a 4-atom Sn cluster on α-cristobalite SiO2(101) with 4.9 single silanols per nm², unreacted with the surface
functional: HSE06+D3(BJ)//r²SCAN+rVV10
remark: the same calculation in r2SCAN+rVV10 missed its lab check
energy of the heaped or upright form less the flat-lying form: 0.14 eV

unsupported 4-cation-layer Hf0.5Zr0.5O2 (001) slab cleaved from the tetragonal P42/nmc phase, indexed with a = 3.6 Å, b = 3.6 Å, c = 5.2 Å, alternating Hf/Zr layers, coverage of 2 H2O per 26 Å² surface cell on each side
functional: r²SCAN on r²SCAN+rVV10 geometries
remark: not checked against measurements; it may have no barrier to the lower form; only metastable
energy relative to the bulk monoclinic (P21/c) phase and free H2O at 0 K: 105.1 meV per cation